Bi₂InO₄F (No. 12)
functional: r²SCAN
remark: without LO-TO splitting
ω_max(Γ): 516 cm^-1

L12 Co₃Pt
functional: r²SCAN
lowest zone-center optical phonon frequency (negative if imaginary): 124.5 cm^-1